Simulation summary

formula, symmetry, case, method, remark, surface energy [J/m2]
TaMo, #139, "(110)-oriented surface, 8.0 Å thick film", r2SCAN+SOC, doubtful: it includes the strain energy of another functional's geometry, 3.41
Tl2WCl4Br2, #12, "(110)-oriented surface, 11.4 Å thick film", r²SCAN, -, 0.08